Calculated properties

According to r2SCAN meta-GGA, ScRhO3 (P2_1/c) has a distance to the next valence band of 0.02 eV. At the r2SCAN meta-GGA level, Ra2ReF8 (C2/m) shows an electron density of states mass of 22 m_e, an effective density of conduction states at 300 K of 2.5e+21 per cm³, a distance to the next conduction band of its spin of 0.12 eV, a distance to the conduction bottom of the other spin of 1.26 eV, a hole density of states mass of 21 m_e and an effective density of valence states at 300 K of 2.3e+21 per cm³. According to r2SCAN+rVV10, C5H2Cl2N4 (P212121) has a distance to the next valence band of 0.00 eV. According to r2SCAN+rVV10, Y6BiP2Se3 (C2/m) has an interband ε2 (0.5 eV) of 21, an interband ε2 (0.75 eV) of 33, an interband ε2 (1 eV) of 12, an interband ε2 (1.25 eV) of 5.1, an interband ε2 (1.5 eV) of 3.8 and an interband ε2 (2 eV) of 4.1. At the HSE06 hybrid DFT level, Ac2ZnCoO6 (Fm-3m) shows a theoretical least direct gap of 2.47 eV and a theoretical band gap with spin-orbit coupling of 1.97 eV. According to r2SCAN+U+rVV10, MnAu2Cl8 (C2/c) has a formation energy of -0.74 eV/atom. According to r2SCAN+U, Sr2NiTeO6 (Fm-3m) has a mean Bader basin volume (Sr) of 15.9 Å³, a mean Bader basin volume (Ni) of 8.3 Å³, a mean Bader basin volume (Te) of 8.0 Å³ and a mean Bader basin volume (O) of 12.7 Å³. According to r2SCAN meta-GGA, MgPtZn2 (Pmmn) has an interband ε2 (0.5 eV) of 58, an interband ε2 (0.75 eV) of 46, an interband ε2 (1 eV) of 34, an interband ε2 (1.25 eV) of 27, an interband ε2 (1.5 eV) of 18 and an interband ε2 (2 eV) of 11. According to r2SCAN meta-GGA, Li2LaPrO2Se2 (P4mm) has a distance to the next valence band of 0.00 eV. At the r2SCAN+rVV10 level, AgB2AsO6 (C2/c) shows an electron mass (at 13° from the normal to the ab plane) of 0.62 m_e, an electron mass (along b) of 0.63 m_e and an electron mass (at 13° from a) of 0.89 m_e. At the r2SCAN meta-GGA level, Y3Zn3Al8 (Immm) shows a wavelength (dip in reflectance) of 670 nm and a reflectance (dip in reflectance) of 60 %. According to r2SCAN+rVV10, CuInUSe3 (Cmcm) has an electron effective mass of 2.40 m_e.